Simulation summary

[r2SCAN+rVV10] clean ruthenium (0001) surface, reaction Hf(NEtMe)4 → C12H31HfN4* + H* (by C-H scission; Hf(NEtMe)4 = tetrakis(ethylmethylamido)hafnium) at a full inhibitor layer of pyridine (bound by pyridine → pyridine*; 2.5 per nm²), lateral cell area: 1.57 nm² (remark: the inhibitors move aside, over an unknown barrier): Bader charge of the reacting Ru atom at the transition state = 0.00 e, Bader charge of the reacting C atom at the transition state = 0.60 e, Bader charge of the reacting H atom at the transition state = -0.17 e